[GGA-PBEsol] AuAgIn, slab model of the (001) surface, about 9 Å thick, with Cu for the outermost Au (remark: doubtful): N(E) within ~0.2 eV of E_F = 0.329 states/eV per atom
[DFT-LDA] tetragonal Ta3Al2 (space group P4/mbm): N(E) within ~0.2 eV of E_F = 0.327 states/eV per atom
[r²SCAN] AuIn2SnBi (space group P3m1), (11-20) surface, 4.5 Å film (remark: doubtful): N(E) within ~0.2 eV of E_F = 0.410 states/eV per atom
[r²SCAN+SOC] HfZr2 (space group P6/mmm): N(E) within ~0.2 eV of E_F = 0.712 states/eV per atom, Fermi-surface average of v_F = 3.665 10⁵ m/s
[rev-vdW-DF2] hexagonal Ca3IrAl3Si2 (10-10) (space group P-62m), 17.8 Å film: N(E) within ~0.2 eV of E_F = 0.615 states/eV per atom
[DFT-LDA] orthorhombic CoPt2 (001) (space group Cmcm), 9.5 Å film: N(E) within ~0.2 eV of E_F = 1.328 states/eV per atom, spin polarization near the Fermi level = -44.06 %, largest single-site spin moment (m_max) = 1.878 μ_B
[r²SCAN] rhombohedral NiTeS2 (11-20) (space group R-3m), 3.4 Å film: N(E) within ~0.2 eV of E_F = 0.665 states/eV per atom
[GGA-PBEsol] NbW4Mo (space group Amm2), (010) surface, 9.5 Å film (remark: doubtful: the cells may differ in a second way, such as a distortion that only some of them made, so their differences needn't come from the stated change): N(E) within ~0.2 eV of E_F = 0.820 states/eV per atom
[r²SCAN] Ru5Rh (space group Cm), (010) surface, 8.1 Å film: N(E) within ~0.2 eV of E_F = 1.415 states/eV per atom
[AM05] tetragonal NiZrP2 (100) (space group P4/nmm), 5.4 Å film: N(E) within ~0.2 eV of E_F = 0.627 states/eV per atom
[N12-SX] rhombohedral TiMoC2 (10-10) (space group R-3m), 3.5 Å film: N(E) within ~0.2 eV of E_F = 0.287 states/eV per atom
[r²SCAN-L] AgAl (space group C2/m): N(E) within ~0.2 eV of E_F = 0.267 states/eV per atom
[r²SCAN+SOC] HfZr2NbN4 (space group R3m): N(E) within ~0.2 eV of E_F = 0.354 states/eV per atom
[GGA-PBEsol] orthorhombic Ti2Ru (001) (space group Cmcm), 11.0 Å film: N(E) within ~0.2 eV of E_F = 1.073 states/eV per atom
[TASK] CaSn2, slab model of the (10-10) surface, about 12 Å thick, with Pb for the outermost Sn: N(E) within ~0.2 eV of E_F = 0.316 states/eV per atom
[HSE] Ti2GaN, slab model of the (11-20) surface, about 9 Å thick (on the ordered crystal's own axes), with Hf for the outermost Ti: N(E) within ~0.2 eV of E_F = 0.375 states/eV per atom, spin polarization near the Fermi level = 1.76 %, largest single-site spin moment (m_max) = 0.080 μ_B
[r²SCAN] tetragonal Ti4RuCoCu2 (110) (space group P4mm), 4.3 Å film (remark: doubtful): N(E) within ~0.2 eV of E_F = 0.940 states/eV per atom, spin polarization near the Fermi level = 13.65 %, largest single-site spin moment (m_max) = 0.777 μ_B
[HSEsol] NiHfAs2, slab model of the (100) surface, about 10 Å thick (on the ordered crystal's own axes): N(E) within ~0.2 eV of E_F = 0.376 states/eV per atom
[GGA-PBEsol] rhombohedral tungsten diboride (WB2) (space group R-3m), (11-20)-oriented surface, 9.0 Å film: N(E) within ~0.2 eV of E_F = 0.391 states/eV per atom
[r²SCAN] orthorhombic ordered Hf0.5Zr0.5Zn2 (100) (space group Immm), 6.4 Å film: N(E) within ~0.2 eV of E_F = 0.953 states/eV per atom
[SG4] CaMgAl (space group P-62m) (remark: doubtful): N(E) within ~0.2 eV of E_F = 0.569 states/eV per atom
[HSE] tetragonal HfTiCu (110) (space group P4/nmm), 8.6 Å film: N(E) within ~0.2 eV of E_F = 0.805 states/eV per atom
[WC] monoclinic TiNb4 (100) (space group C2/m), 20.2 Å film: N(E) within ~0.2 eV of E_F = 1.429 states/eV per atom
[HSE] orthorhombic Au3Al2 (100) (space group Pnma), 17.9 Å film: N(E) within ~0.2 eV of E_F = 0.268 states/eV per atom
[WC] MgYPdAu, (110) film, about 12 Å thick, with Ag for the outermost Au: N(E) within ~0.2 eV of E_F = 0.603 states/eV per atom
[SG4] MgPdF4, (010) film, about 13 Å thick ({110} on the underlying tetragonal axes), with H for the outermost F: N(E) within ~0.2 eV of E_F = 0.676 states/eV per atom
[HSE] hexagonal MgSc2B6 (space group P6/mmm): N(E) within ~0.2 eV of E_F = 0.130 states/eV per atom
[HISS] orthorhombic gadolinium monosilicide (GdSi) (space group Pnma), (010)-oriented surface, 5.8 Å film: N(E) within ~0.2 eV of E_F = 0.359 states/eV per atom, spin polarization near the Fermi level = 67.21 %, largest single-site spin moment (m_max) = 7.299 μ_B
[HSEsol] La2PtPd2 (space group Immm), (100) surface, 12.4 Å film (remark: doubtful): N(E) within ~0.2 eV of E_F = 0.438 states/eV per atom
[HSE12s] hexagonal LaZnSi (11-20) (space group P63/mmc), 4.2 Å film: N(E) within ~0.2 eV of E_F = 0.847 states/eV per atom
[GGA-PBEsol] tetragonal Sc2FeAg (110) (space group P4/mmm), 8.8 Å film (remark: doubtful): N(E) within ~0.2 eV of E_F = 1.048 states/eV per atom
[HSE] tetragonal Hf4NbN5 (001) (space group I4/m), 4.5 Å film (remark: doubtful): N(E) within ~0.2 eV of E_F = 0.244 states/eV per atom